Simulation summary

When Na₄VO₄(OH) [No. 62] is calculated with r2SCAN, the atomic volume is 12.4 Å³/atom.